Relaxed structures from a DFT study of interstitial F at the As core of the Lomer edge dislocation in GaAs (F-43m)

They can include metastable forms and reference structures, such as a clean host or a free molecule. Learned potentials proposed many of the starting structures, and made any amorphous part.

The defect in the dipole's cell (As280FGa280, charge -1), relaxed in r2SCAN:
561
Lattice="19.9079 -20.1493 -2.0116 19.9108 20.1493 1.9971 0 0 16.0337" pbc="T T T"
As 30.525 -4.78 -0.114
Ga 19.953 -18.003 -0.007
As 22.047 -16.564 -0.008
As 18.077 -16.509 -0.007
Ga 24.434 -12.284 -0.007
Ga 20.443 -12.248 -0.008
Ga 16.545 -12.144 -0.006
Ga 12.63 -11.982 -0.005
As 26.51 -10.887 -0.006
As 18.531 -10.756 -0.007
As 22.455 -10.812 -0.009
As 10.615 -10.676 -0.004
As 14.637 -10.681 -0.006
Ga 8.633 -6.677 -0.003
Ga 12.598 -6.676 -0.005
Ga 16.498 -6.566 -0.006
Ga 20.37 -6.476 -0.008
Ga 24.384 -6.469 -0.009
Ga 28.512 -6.341 -0.018
Ga 32.539 -6.342 -0.019
As 10.615 -5.364 -0.004
As 6.728 -5.226 -0.003
As 14.503 -5.226 -0.005
As 18.354 -5.039 -0.008
As 22.319 -5.028 -0.01
As 26.359 -4.98 -0.011
As 34.691 -4.98 -0.013
Ga 9.399 -1.239 -0.004
Ga 11.833 -1.239 -0.004
Ga 5.555 -0.822 -0.002
Ga 15.675 -0.822 -0.007
Ga 1.544 -0.742 -0.001
Ga 19.688 -0.742 -0.008
Ga 23.722 -0.699 -0.01
Ga 37.328 -0.699 -0.015
Ga 27.793 -0.622 -0.004
Ga 33.259 -0.622 -0.006
As 19.556 -19.404 1.997
Ga 18.295 -15.094 1.996
Ga 22.261 -15.141 1.997
As 20.331 -13.671 1.996
As 24.348 -13.737 1.997
As 16.475 -13.522 1.998
Ga 18.531 -9.362 1.997
Ga 22.458 -9.366 1.995
Ga 26.51 -9.384 1.992
Ga 30.525 -9.391 1.993
Ga 10.615 -9.334 2
Ga 14.627 -9.335 1.998
As 8.606 -8.019 2.001
As 12.624 -8.018 1.999
As 16.578 -7.935 1.998
As 20.471 -7.901 1.996
As 24.465 -7.929 1.995
As 28.516 -7.862 1.984
Ga 10.615 -4.031 2
Ga 6.845 -3.864 2.001
Ga 14.387 -3.864 1.999
Ga 18.16 -3.625 1.996
Ga 22.131 -3.596 1.994
Ga 26.224 -3.521 1.99
Ga 34.827 -3.522 1.988
Ga 30.526 -3.399 1.955
As 8.791 -2.513 2
As 12.44 -2.514 2
As 5.121 -2.215 2.002
As 16.11 -2.214 1.997
As 20.047 -2.148 1.996
As 24.057 -2.118 1.995
As 36.993 -2.118 1.99
As 28.222 -2.026 1.992
As 32.829 -2.026 1.99
Ga 8.185 1.911 2.002
Ga 13.047 1.911 1.999
Ga 4.056 2.099 2.004
Ga 17.176 2.099 1.997
Ga 21.188 2.146 1.996
Ga 25.122 2.207 1.998
Ga 35.929 2.207 1.992
Ga 28.793 2.672 1.989
Ga 32.258 2.672 1.988
As 10.616 3.108 2.001
As 6.242 3.469 2.002
As 14.989 3.468 1.999
As 19.093 3.585 1.998
As 23.063 3.64 1.997
As 26.771 3.928 1.994
As 34.28 3.928 1.992
As 30.526 4.272 1.992
Ga 8.603 7.721 2.002
Ga 12.631 7.721 2.001
Ga 16.708 7.865 2
Ga 20.699 7.901 1.997
Ga 24.596 8.004 1.995
Ga 28.511 8.166 1.994
As 10.617 9.244 2.003
As 14.631 9.262 2.003
As 18.686 9.337 1.998
As 22.61 9.394 1.996
As 26.504 9.468 1.995
Ga 24.644 13.584 1.995
Ga 16.758 13.68 1.999
Ga 20.772 13.673 1.997
As 18.823 15.121 1.996
As 22.787 15.11 1.996
Ga 19.952 -18.003 4.001
As 22.046 -16.565 4
As 18.078 -16.509 3.999
Ga 24.438 -12.278 3.999
Ga 20.443 -12.249 4
Ga 16.545 -12.144 4.002
Ga 12.63 -11.983 4.003
As 26.516 -10.876 3.998
As 18.532 -10.756 4.002
As 22.455 -10.812 3.999
As 10.615 -10.676 4.004
As 14.637 -10.681 4.002
Ga 8.633 -6.677 4.005
Ga 12.598 -6.676 4.003
Ga 16.498 -6.565 4.002
Ga 20.37 -6.476 4
Ga 24.384 -6.466 3.999
Ga 28.477 -6.378 3.998
Ga 32.573 -6.378 3.997
As 10.615 -5.364 4.004
As 6.727 -5.226 4.005
As 14.504 -5.226 4.003
As 18.355 -5.039 4.001
As 22.319 -5.028 4
As 26.359 -4.974 3.998
As 34.691 -4.975 3.996
As 30.525 -4.849 3.998
Ga 9.399 -1.239 4.004
Ga 11.833 -1.239 4.004
Ga 5.554 -0.822 4.006
Ga 15.677 -0.822 4.002
Ga 1.541 -0.743 4.007
Ga 19.691 -0.743 4.001
Ga 23.728 -0.699 3.999
Ga 37.323 -0.699 3.994
Ga 27.82 -0.633 3.998
Ga 33.231 -0.633 3.996
As 7.751 0.529 4.006
As 13.48 0.529 4.003
As 3.679 0.695 4.008
As 17.552 0.695 4.001
As 21.583 0.745 4
As 25.621 0.818 4
As 35.431 0.819 3.994
As 29.281 1.338 3.998
As 31.77 1.338 3.996
Ga 10.616 4.636 4.005
Ga 6.405 4.912 4.007
Ga 14.828 4.911 4.003
Ga 18.881 5.009 4.002
Ga 22.846 5.055 4
Ga 26.681 5.3 3.998
Ga 34.371 5.3 3.996
Ga 30.526 5.57 3.997
As 8.583 6.215 4.006
As 12.65 6.215 4.005
As 16.792 6.412 4.004
As 20.81 6.478 4.001
As 24.666 6.627 3.999
As 28.517 6.833 3.998
As 32.534 6.833 3.996
Ga 14.633 10.764 4.001
Ga 18.684 10.783 4.002
Ga 22.61 10.788 4
Ga 26.515 10.813 3.999
As 16.677 12.22 4.003
As 20.67 12.248 4.001
As 24.564 12.214 3.999
As 12.626 12.287 3.994
Ga 22.982 16.523 4
Ga 19.011 16.553 4.001
As 21.095 18.001 4
As 19.56 -19.403 6.005
Ga 18.295 -15.094 6.004
Ga 22.261 -15.14 6.003
As 20.331 -13.671 6.004
As 24.348 -13.737 6.001
As 16.475 -13.522 6.006
Ga 18.531 -9.362 6.006
Ga 22.458 -9.366 6.003
Ga 26.51 -9.384 6.005
Ga 30.525 -9.391 6.001
Ga 10.615 -9.335 6.008
Ga 14.627 -9.336 6.007
As 8.606 -8.019 6.009
As 12.624 -8.019 6.007
As 16.578 -7.935 6.006
As 20.471 -7.901 6.005
As 24.465 -7.929 6.002
As 28.516 -7.862 6.012
Ga 10.615 -4.031 6.008
Ga 6.845 -3.864 6.009
Ga 14.387 -3.864 6.008
Ga 18.16 -3.625 6.005
Ga 22.131 -3.596 6.005
Ga 26.224 -3.521 6.006
Ga 34.828 -3.521 6.004
Ga 30.526 -3.401 6.042
As 8.791 -2.513 6.008
As 12.439 -2.514 6.008
As 5.121 -2.215 6.011
As 16.11 -2.214 6.006
As 20.047 -2.148 6.005
As 24.056 -2.118 6.004
As 36.994 -2.118 5.999
As 28.222 -2.026 6.003
As 32.829 -2.026 6.002
Ga 8.185 1.91 6.01
Ga 13.047 1.91 6.007
Ga 4.056 2.099 6.011
Ga 17.176 2.099 6.005
Ga 21.188 2.146 6.004
Ga 25.122 2.207 6.002
Ga 35.93 2.208 5.996
Ga 28.793 2.672 6.006
Ga 32.258 2.672 6.005
As 10.616 3.107 6.008
As 6.242 3.468 6.01
As 14.99 3.467 6.007
As 19.094 3.584 6.005
As 23.063 3.64 6.003
As 26.771 3.928 6.002
As 34.28 3.928 6
As 30.526 4.272 6.001
Ga 8.603 7.725 6.009
Ga 12.631 7.724 6.008
Ga 16.703 7.87 6.006
Ga 20.699 7.9 6.005
Ga 24.596 8.004 6.003
Ga 28.511 8.166 6.002
As 10.617 9.249 6.009
As 14.625 9.273 6.007
As 18.686 9.336 6.006
As 22.609 9.394 6.003
As 26.504 9.468 6.003
Ga 24.644 13.584 6.003
Ga 16.759 13.682 6.007
Ga 20.772 13.673 6.005
As 18.823 15.122 6.006
As 22.786 15.11 6.004
Ga 19.955 -18.001 8.009
As 22.048 -16.563 8.008
As 18.08 -16.507 8.008
Ga 24.434 -12.284 8.005
Ga 20.443 -12.248 8.008
Ga 16.545 -12.145 8.011
Ga 12.63 -11.983 8.012
As 26.51 -10.887 8.002
As 18.531 -10.756 8.01
As 22.455 -10.812 8.007
As 10.615 -10.677 8.012
As 14.637 -10.681 8.011
Ga 8.633 -6.677 8.014
Ga 12.598 -6.676 8.011
Ga 16.498 -6.566 8.011
Ga 20.37 -6.476 8.008
Ga 24.384 -6.469 8.006
Ga 28.514 -6.34 8.013
Ga 32.536 -6.34 8.012
As 10.615 -5.364 8.013
As 6.728 -5.226 8.013
As 14.503 -5.226 8.012
As 18.354 -5.039 8.01
As 22.319 -5.028 8.009
As 26.359 -4.98 8.007
As 34.691 -4.981 8.004
Ga 9.399 -1.239 8.012
Ga 11.833 -1.239 8.013
Ga 5.555 -0.822 8.015
Ga 15.675 -0.822 8.01
Ga 1.544 -0.742 8.016
Ga 19.687 -0.742 8.009
Ga 23.722 -0.7 8.008
Ga 37.329 -0.699 8.003
Ga 27.791 -0.622 7.999
Ga 33.261 -0.621 7.997
As 7.752 0.529 8.014
As 13.479 0.529 8.011
As 3.681 0.695 8.016
As 17.55 0.696 8.009
As 21.58 0.746 8.009
As 25.608 0.826 8.006
As 35.444 0.828 8
As 29.279 1.333 8.01
As 31.772 1.333 8.008
Ga 10.616 4.636 8.012
Ga 6.405 4.912 8.014
Ga 14.827 4.911 8.01
Ga 18.88 5.009 8.008
Ga 22.846 5.054 8.008
Ga 26.68 5.3 8.007
Ga 34.372 5.3 8.005
Ga 30.526 5.571 8.006
As 8.583 6.215 8.012
As 12.65 6.215 8.011
As 16.792 6.412 8.009
As 20.81 6.477 8.009
As 24.665 6.627 8.007
As 28.516 6.833 8.006
As 32.535 6.833 8.004
Ga 14.632 10.765 8.014
Ga 18.684 10.782 8.01
Ga 22.61 10.788 8.008
Ga 26.515 10.813 8.007
As 16.677 12.22 8.01
As 20.67 12.248 8.009
As 24.564 12.214 8.007
As 12.626 12.287 8.022
Ga 22.982 16.523 8.009
Ga 19.011 16.553 8.011
As 21.095 18.001 8.009
As 30.525 -4.777 8.114
As 19.563 -19.402 10.014
Ga 18.296 -15.094 10.013
Ga 22.262 -15.14 10.012
As 20.332 -13.671 10.013
As 24.349 -13.736 10.011
As 16.475 -13.522 10.015
Ga 18.531 -9.362 10.014
Ga 22.458 -9.365 10.012
Ga 26.503 -9.396 10.004
Ga 30.525 -9.4 10.009
Ga 10.615 -9.335 10.017
Ga 14.626 -9.336 10.015
As 8.606 -8.019 10.018
As 12.623 -8.019 10.016
As 16.577 -7.935 10.015
As 20.47 -7.901 10.013
As 24.465 -7.93 10.011
As 28.506 -7.886 9.995
Ga 10.615 -4.031 10.017
Ga 6.846 -3.865 10.018
Ga 14.386 -3.864 10.016
Ga 18.156 -3.626 10.014
Ga 22.121 -3.595 10.013
Ga 26.2 -3.522 10.005
Ga 34.851 -3.523 10.003
As 8.792 -2.513 10.017
As 12.439 -2.514 10.017
As 5.124 -2.214 10.019
As 16.107 -2.214 10.014
As 20.04 -2.147 10.014
As 24.042 -2.117 10.014
As 37.008 -2.117 10.009
As 28.159 -2.01 9.997
As 32.892 -2.009 9.995
Ga 8.185 1.911 10.018
Ga 13.046 1.911 10.015
Ga 4.058 2.1 10.02
Ga 17.175 2.1 10.013
Ga 21.186 2.147 10.013
Ga 25.119 2.208 10.018
Ga 35.933 2.209 10.013
Ga 28.793 2.671 10.017
Ga 32.258 2.671 10.016
As 10.616 3.109 10.016
As 6.243 3.469 10.018
As 14.989 3.468 10.015
As 19.092 3.586 10.013
As 23.061 3.641 10.012
As 26.77 3.927 10.01
As 34.281 3.927 10.008
As 30.526 4.271 10.009
Ga 8.603 7.721 10.016
Ga 12.631 7.721 10.015
Ga 16.707 7.865 10.013
Ga 20.699 7.9 10.013
Ga 24.596 8.004 10.012
Ga 28.511 8.166 10.011
As 10.617 9.245 10.014
As 14.631 9.262 10.012
As 18.686 9.336 10.014
As 22.61 9.393 10.012
As 26.504 9.467 10.011
Ga 24.644 13.584 10.011
Ga 16.758 13.68 10.014
Ga 20.772 13.673 10.014
As 18.823 15.121 10.015
As 22.787 15.11 10.013
Ga 30.526 -3.173 10.29
Ga 19.954 -18.001 12.017
As 22.048 -16.563 12.017
As 18.08 -16.507 12.019
Ga 24.436 -12.281 12.016
Ga 20.443 -12.248 12.017
Ga 16.545 -12.145 12.019
Ga 12.63 -11.983 12.02
As 26.512 -10.883 12.015
As 18.531 -10.756 12.018
As 22.455 -10.812 12.016
As 10.615 -10.677 12.021
As 14.637 -10.681 12.019
Ga 8.633 -6.677 12.022
Ga 12.598 -6.676 12.02
Ga 16.497 -6.566 12.019
Ga 20.369 -6.476 12.017
Ga 24.387 -6.465 12.015
Ga 28.466 -6.421 12.014
Ga 32.585 -6.421 12.013
As 10.615 -5.364 12.021
As 6.728 -5.226 12.022
As 14.503 -5.226 12.02
As 18.353 -5.039 12.018
As 22.317 -5.029 12.016
As 26.362 -4.978 12.015
As 30.525 -4.979 12.015
As 34.689 -4.979 12.013
F 30.525 -1.991 12.006
Ga 9.399 -1.239 12.021
Ga 11.833 -1.239 12.021
Ga 5.556 -0.822 12.023
Ga 15.674 -0.821 12.019
Ga 1.546 -0.741 12.024
Ga 19.685 -0.741 12.018
Ga 23.723 -0.692 12.016
Ga 37.328 -0.692 12.011
Ga 27.813 -0.635 12.014
Ga 33.239 -0.634 12.012
As 7.752 0.53 12.023
As 13.478 0.53 12.019
As 3.683 0.696 12.024
As 17.549 0.696 12.018
As 21.577 0.747 12.017
As 25.613 0.826 12.017
As 35.439 0.828 12.011
As 29.281 1.329 12.014
As 31.77 1.329 12.013
Ga 10.616 4.636 12.021
Ga 6.406 4.912 12.022
Ga 14.827 4.912 12.019
Ga 18.88 5.009 12.018
Ga 22.846 5.055 12.017
Ga 26.68 5.299 12.015
Ga 34.372 5.299 12.013
Ga 30.526 5.569 12.014
As 8.582 6.215 12.021
As 12.65 6.215 12.02
As 16.792 6.413 12.019
As 20.809 6.478 12.018
As 24.665 6.627 12.016
As 28.516 6.832 12.015
As 32.535 6.832 12.013
Ga 14.639 10.752 12.013
Ga 18.684 10.783 12.019
Ga 22.611 10.787 12.016
Ga 26.515 10.813 12.015
As 16.677 12.219 12.019
As 20.671 12.248 12.017
As 24.564 12.214 12.016
As 12.636 12.263 12.006
Ga 22.986 16.523 12.017
Ga 19.021 16.554 12.019
As 21.102 18.002 12.017
Ga 30.526 -3.186 13.754
As 19.56 -19.403 14.022
Ga 18.295 -15.094 14.023
Ga 22.261 -15.14 14.021
As 20.332 -13.671 14.022
As 24.349 -13.736 14.02
As 16.475 -13.521 14.023
Ga 18.531 -9.362 14.023
Ga 22.458 -9.365 14.02
Ga 26.503 -9.397 14.026
Ga 30.525 -9.401 14.019
Ga 10.615 -9.335 14.025
Ga 14.626 -9.335 14.023
As 8.606 -8.019 14.026
As 12.624 -8.019 14.024
As 16.577 -7.935 14.023
As 20.47 -7.901 14.022
As 24.465 -7.93 14.02
As 28.506 -7.886 14.033
Ga 10.615 -4.031 14.025
Ga 6.846 -3.864 14.026
Ga 14.386 -3.864 14.024
Ga 18.156 -3.625 14.022
Ga 22.122 -3.595 14.019
Ga 26.202 -3.522 14.024
Ga 34.85 -3.522 14.022
As 8.792 -2.513 14.025
As 12.439 -2.514 14.025
As 5.124 -2.214 14.028
As 16.107 -2.214 14.023
As 20.041 -2.147 14.022
As 24.043 -2.117 14.019
As 37.008 -2.117 14.014
As 28.163 -2.011 14.031
As 32.888 -2.011 14.029
Ga 8.185 1.911 14.027
Ga 13.047 1.911 14.024
Ga 4.058 2.1 14.029
Ga 17.175 2.1 14.022
Ga 21.186 2.147 14.021
Ga 25.118 2.208 14.015
Ga 35.933 2.209 14.01
Ga 28.793 2.671 14.011
Ga 32.258 2.671 14.01
As 10.616 3.109 14.025
As 6.243 3.469 14.027
As 14.989 3.469 14.024
As 19.092 3.586 14.022
As 23.061 3.641 14.022
As 26.77 3.927 14.02
As 34.281 3.927 14.017
As 30.526 4.271 14.018
Ga 8.601 7.721 14.026
Ga 12.632 7.721 14.025
Ga 16.706 7.867 14.023
Ga 20.699 7.9 14.022
Ga 24.596 8.004 14.02
Ga 28.511 8.166 14.019
As 10.617 9.242 14.025
As 14.629 9.266 14.024
As 18.686 9.337 14.023
As 22.61 9.394 14.02
As 26.504 9.467 14.02
Ga 24.645 13.583 14.02
Ga 16.756 13.683 14.024
Ga 20.773 13.672 14.022
As 18.825 15.12 14.022
As 22.788 15.11 14.021
As 7.752 0.53 16.031
As 13.479 0.53 16.028
As 3.681 0.696 16.033
As 17.55 0.696 16.026
As 21.58 0.747 16.025
As 25.608 0.826 16.026
As 35.443 0.827 16.021
As 29.279 1.333 16.019
As 31.772 1.333 16.018
Ga 10.616 4.636 16.03
Ga 6.405 4.912 16.032
Ga 14.828 4.912 16.028
Ga 18.88 5.009 16.027
Ga 22.846 5.055 16.026
Ga 26.68 5.3 16.023
Ga 34.372 5.3 16.02
Ga 30.526 5.571 16.021
As 8.582 6.215 16.031
As 12.65 6.215 16.03
As 16.792 6.413 16.028
As 20.81 6.478 16.027
As 24.665 6.628 16.024
As 28.517 6.833 16.023
As 32.535 6.833 16.022
Ga 14.639 10.752 16.035
Ga 18.684 10.783 16.027
Ga 22.611 10.788 16.025
Ga 26.515 10.813 16.024
As 16.676 12.219 16.028
As 20.671 12.248 16.026
As 24.564 12.214 16.024
As 12.636 12.263 16.044
Ga 22.986 16.523 16.025
Ga 19.021 16.554 16.026
As 21.101 18.002 16.025
